We ran r2SCAN+rVV10 on Y2Cu2Ga in C2/c and found that its formation energy from the elements is -0.44 eV per atom. When trigonal hafnium tantalum carbide (HfTaC2) in P3m1 is calculated with DFT-r2SCAN, the density of electronic states g(E) within roughly 0.4 eV on either side of the Fermi level is 0.229 states/eV per atom. We ran DFT-HSE06 on a neutral Y vacancy in a sheet of YHBrI (36-atom cell) (remark: doubtful) and found that its EA is 5.00 eV. When Ta substituting for Nb in Zr3NbTe8 in R-3m (1 in 4) is calculated with HISS, the density of electronic states g(E) within roughly 0.4 eV on either side of the Fermi level is 0.318 states/eV per atom. When a (11-20) slab of rhombohedral ordered Mg0.4Zn0.6S0.4Te0.6 in R3m (film thickness 4.2 Å) is calculated with DFT-HSE06, the avg. NN distance rNN is 2.420 Å, the film thickness measured between the outermost atomic centers is 3.138 Å and the minimum nearest-neighbour distance is 2.256 Å. When a (100) slab of tetragonal zircon bismuth orthovanadate in I41/amd (film thickness 7.3 Å) is calculated with DFT-HSE06, the E_vac − E_VBM is 8.21 eV. When Ir substituting for V in Mg3V2O8 in Cmce (1 in 4) is calculated with DFT (LDA) (remark: doubtful: it includes the strain energy of another functional's geometry), the substitution energy E_sub is 9.02 eV. We ran r2SCAN-L on α-Ti3C2Si and found that its density of electronic states g(E) within roughly 0.4 eV on either side of the Fermi level is 0.317 states/eV per atom. We ran DFT-HSE06 on a (110) slab of monoclinic Zr3FeCu intermetallic in C2/m (film thickness 9.1 Å) and found that its E_vac − EF is 3.23 eV. We ran SOGGA on hexagonal Zn2BeSTe2 in P63mc and found that its hole effective mass mh* harmonically averaged over directions is 0.277 m₀, its Hill shear modulus is 29.53 GPa, its Young's modulus (Voigt–Reuss–Hill average) is 76.37 GPa, its elastic constant C11 is 101.6 GPa and its elastic constant C12 is 40.65 GPa. When a Pt dopant on a Sc site (PtSc) in delafossite CuScO2 in R-3m (1 in every 7 substituted) is calculated with DFT-r2SCAN, the total spin magnetic moment of the cell is 1 Bohr magnetons and the largest on-site spin moment is 0.623 Bohr magnetons. We ran DFT-PBEsol on monoclinic Al2Ga3N2P3 in Cm and found that its min. optical phonon freq. at Γ (imag. as negative) is 91.87 1/cm. We ran DFT-r2SCAN on a (010) slab of monoclinic lanthanum cobalt carbide (LaCoC) in P21/c (film thickness 12.5 Å) and found that its avg. NN distance rNN is 2.076 Å, its film thickness measured between the outermost atomic centers is 11.40 Å and its minimum nearest-neighbour distance is 1.776 Å. When a (100) slab of tetragonal TiRhCu2 intermetallic in I4/mmm (film thickness 7.1 Å) is calculated with WC, the surface energy is 2.51 J/m^2. We ran PBEsol+DMFT on Ge substituting for Cu in LaCuO3 in R-3c (1 in 8) and found that its largest persistent d-electron local moment in the paramagnet is 0.428 Bohr magnetons and its largest instantaneous d-shell moment m_inst is 0.997 Bohr magnetons. We ran DFT-HSE06 on a Mo dopant on a Fe site (MoFe) in orthorhombic scandium iron carbide (Sc3FeC3) in Cmcm (1 in every 4 substituted) (remark: doubtful) and found that its substitution energy E_sub is -1.05 eV. When a (001) slab of C54 titanium digermanide (film thickness 10.9 Å) is calculated with DFT (LDA), the density of electronic states g(E) within roughly 0.2 eV on either side of the Fermi level is 0.739 states/eV per atom. When a (11-20) slab of trigonal cadmium mercury sulfide (Cd2HgS3) in P3m1 (film thickness 6.2 Å) is calculated with PBEsol+D3(BJ), the E_vac − E_VBM is 5.56 eV. We ran BEEF-vdW on a neutral In self-interstitial (In_i) in tetragonal Zr2Rh2In intermetallic in P4/mbm (30-atom simulation cell, with respect to the elemental phases) (remark: doubtful: it includes the strain energy of another functional's geometry) and found that its formation enthalpy is 2.97 eV. We ran DFT (LDA) on the neutral Zn vacancy (VZn) (site 2 of 3) in monoclinic Zn6S5Te in C2 (36-atom simulation cell, with respect to the elemental phases) (remark: doubtful: it includes the strain energy of another functional's geometry) and found that its formation enthalpy is 3.78 eV. When tetragonal cobalt gallium germanide (CoGaGe) in P4/nmm is calculated with DFT-r2SCAN, the net spin moment is 0.22 Bohr magnetons per atom. We ran WC on the (110) surface of ScAuZnIn in F-43m (11.7 Å film) (remark: doubtful: it includes the strain energy of another functional's geometry) and found that its surface energy is 1.03 J/m^2. We ran DFT-HSE06 on Ge substituting for B (site 2 of 2) in NiB4O7 in Cmcm (12.5% Ge) and found that its calculated highest occupied to lowest unoccupied eigenvalue gap is 0.701 eV, its total spin magnetic moment of the cell is 3 Bohr magnetons and its largest on-site spin moment is 1.771 Bohr magnetons. When a Lu dopant on a Zr site (LuZr) in cubic zirconium trialuminide (1 in every 8 substituted) is calculated with optB88-vdW, the density of electronic states g(E) within roughly 0.4 eV on either side of the Fermi level is 0.413 states/eV per atom. When a Mn dopant on a Nb site (MnNb) in cubic niobium aluminum carbide (Nb3Al2C) in P4132 (1 in every 12 substituted) is calculated with PBEsol+SOC (remark: doubtful: the moment doesn't fit the electron count, so bands are partly filled on this k-mesh), the total spin magnetic moment of the cell is 2.223 Bohr magnetons, the largest on-site spin moment is 2.393 Bohr magnetons and the magnitude of the largest atomic orbital magnetic moment is 0.025 Bohr magnetons. When the neutral Pt vacancy (VPt) (site 1 of 5) in tetragonal Sc3HfPt12 intermetallic in P4/mmm (32-atom simulation cell, with respect to the elemental phases) is calculated with DFT-r2SCAN, the formation enthalpy is 2.27 eV. When monoclinic CdCu2GeS2Te2 in C2 is calculated with DSH, the calculated widest gap in the density of states around EF is 1.324 eV and the calculated highest occupied to lowest unoccupied eigenvalue gap is 1.324 eV. When tetragonal Cr2Ga intermetallic in I4/mmm is calculated with DFT (LDA), the density of electronic states g(E) within roughly 0.4 eV on either side of the Fermi level is 0.792 states/eV per atom. When a (10-10) slab of hexagonal yttrium palladium zinc germanide (Y3PdZn3Ge2) in P-62m (film thickness 5.9 Å) is calculated with r2SCAN+D3(BJ), the density of electronic states g(E) within roughly 0.2 eV on either side of the Fermi level is 0.584 states/eV per atom. When a (010) film of Sc3As2S (roughly 8 Å in thickness, outermost Sc sites occupied by La) is calculated with DFT-PBEsol, the density of electronic states g(E) within roughly 0.2 eV on either side of the Fermi level is 0.467 states/eV per atom. When the neutral F vacancy (VF) (site 1 of 2) in rhombohedral lithium magnesium cobalt fluoride (Li2MgCoF6) in R3 (40-atom host supercell) is calculated with DFT-r2SCAN, the total spin magnetic moment of the cell is 11 Bohr magnetons. We ran r2SCAN+D3(BJ)-ATM+SOC on a neutral Al self-interstitial (Al_i) in orthorhombic In2Al intermetallic in Fddd (36-atom supercell, In-rich conditions) (remark: doubtful: it includes the strain energy of another functional's geometry) and found that its formation enthalpy is -0.03 eV.